Calculated properties

We ran r²SCAN on Al_W in a-W50Si20N30 (averaged over the different sites) (remark: not checked against measurements; a learned potential made the glass; other atoms move most in some hops; sites were chosen for an easy hop of the host's atom) and found that its migration energy for exchange with a neighbouring W vacancy is 0.85 eV.
When Mo on W's site in amorphous W4N (mean over sites) is calculated with r²SCAN (remark: not checked against measurements; a learned potential made the glass; sites were chosen for an easy hop of the host's atom), the migration energy for exchange with a neighbouring W vacancy is 0.64 eV.
When Ti_W in a-W2N (averaged over the different sites) is calculated with PBEsol on r2SCAN geometries (remark: not checked against measurements; a learned potential made the glass; some hops don't start from their lowest state; sites were chosen for an easy hop of the host's atom), the migration energy for exchange with a neighbouring W vacancy is 0.84 eV.
We ran PBEsol on r2SCAN geometries on Nb_W in a-W2N (averaged over the different sites) (remark: not checked against measurements; a learned potential made the glass; some hops end in hardly any well; sites were chosen for an easy hop of the host's atom) and found that its migration energy for exchange with a neighbouring W vacancy is 1.12 eV and its activation energy offset from tungsten self-diffusion by vacancy hopping (migration energy difference minus vacancy binding energy) is -0.78 eV.
We ran PBEsol on r2SCAN geometries on Si on W's site in amorphous W36Si14N50 (mean over sites) (remark: not checked against measurements; a learned potential made the glass; some hops end in hardly any well; the glass settled further at some sites; sites were chosen for an easy hop of the host's atom) and found that its migration energy for exchange with a neighbouring W vacancy is 0.98 eV.
When Ti on W's site in amorphous W4N (mean over sites) is calculated with PBEsol on r2SCAN geometries (remark: not checked against measurements; a learned potential made the glass; other atoms move most in some hops; sites were chosen for an easy hop of the host's atom), the migration energy for exchange with a neighbouring W vacancy is 0.35 eV.
We ran r²SCAN on Ag_W in a-W2N (averaged over the different sites) (remark: not checked against measurements; a learned potential made the glass; some hops end in hardly any well; only 2 sites gave a value; sites were chosen for an easy hop of the host's atom) and found that its migration energy for exchange with a neighbouring W vacancy is 0.53 eV and its activation energy offset from tungsten self-diffusion by vacancy hopping (migration energy difference minus vacancy binding energy) is -0.91 eV.
When Rh on W's site in amorphous W4N (mean over sites) is calculated with PBEsol on r2SCAN geometries (remark: not checked against measurements; a learned potential made the glass; other atoms move most in some hops; sites were chosen for an easy hop of the host's atom), the migration energy for exchange with a neighbouring W vacancy is 0.56 eV.